Calculated properties

CdFe₃ (space group No. 223) by optPBE-vdW -> ΔH_f 0.37 eV atom⁻¹
CaNaCl₃ (space group No. 161) by DFT (PBEsol) -> ΔH_f -2.20 eV atom⁻¹
Ta4VW (space group Pmmm), 1 + 1 superlattice by DFT (PBEsol) -> DOS within ~0.4 eV of E_F 1.219 states/eV per atom
Al₄ScLa (space group No. 51), (2+2) SL by DFT (r2SCAN) -> average distance between Sc and its 16 nearest neighbours 3.260 Å
NaLiPbGeBr3Cl3 (space group R3), 1 + 1 superlattice by PBEsol+D3 -> conduction-band effective mass 0.90 m₀
Pt₂Ta (space group No. 63) by RPA@r2SCAN -> ΔH_f -0.79 eV atom⁻¹
ErHCl, sheet, two layers, parallel, Cl over Cl by rVV10 -> DOS within ~0.2 eV of E_F 2.433 states/eV per atom, electron spin polarization in an energy window around E_F -93.79 %, highest spin magnetic moment among all atomic sites 2.540 Bohr magnetons, adhesion energy between the two layers 0.177 J m-2
ZrHfSc₆ (space group No. 6), (1+1) SL by TM (remark: doubtful: it includes the strain energy of another functional's geometry) -> ΔH_f 0.01 eV atom⁻¹
Sn₃In₂Sr₂ (space group No. 12) by SevenNet-l3i5 (machine-learned potential) -> G_H 8.02 GPa, Young's modulus (Voigt–Reuss–Hill average) 22.15 GPa, ν_VRH 0.380, polycrystalline longitudinal sound velocity 2.666 km s⁻¹, aggregate shear-wave velocity V_S 1.173 km s⁻¹, Debye temperature from elastic wave velocities 125.6 K
MoWN4 (space group P-6m2), 1 + 1 superlattice by PET-OMAD-S (machine-learned potential) -> G_H 197.3 GPa, Young's modulus (Voigt–Reuss–Hill average) 496.3 GPa, elastic stiffness constant C11 517.7 GPa, elastic stiffness constant C12 192.4 GPa, elastic stiffness constant C13 218.1 GPa, elastic stiffness constant C33 868.2 GPa
Sn₂Pd₅Ag₅ (space group No. 51), (2+2) SL by DFT (PBEsol) -> DOS within ~0.4 eV of E_F 0.384 states/eV per atom
SnAg₂AsSe₂S₂ (space group No. 1), (1+1) SL by DFT (r2SCAN) -> ρ_calc 5.898 g/cc, mean distance to the closest neighbouring atom 2.505 Å, cell parameter a 4.090 Å, unit cell dimension b 6.699 Å, lattice parameter c 6.833 Å, average distance between Se and its 6 nearest neighbours 2.898 Å
Sr₂Ag₂AsBi (space group No. 156) by hybrid DFT (HSE06) -> DOS within ~0.4 eV of E_F 0.023 states/eV per atom
Co2V2Se3S3 (space group Pm), 1 + 1 superlattice by DFT (r2SCAN) -> DOS within ~0.4 eV of E_F 0.522 states/eV per atom
PbCdAsP (space group No. 24), (1+1) SL by DFT (PBEsol) -> ΔH_f 0.10 eV atom⁻¹
AuSr₂ (space group No. 225) by PET-OMat-S (machine-learned potential) -> G_H 5.68 GPa, Young's modulus (Voigt–Reuss–Hill average) 15.83 GPa, elastic stiffness constant C11 51.09 GPa, elastic stiffness constant C12 11.44 GPa, elastic stiffness constant C44 1.57 GPa, highest zone-center phonon frequency of the computed cell 119.0 cm-1